DFT results

formula & space group & theory & V/N [A^3/atom] \\
\hline
Sb4GaVO10 & Cm, No. 8 & PET-OMat-S (machine-learned potential) & 15.5 \\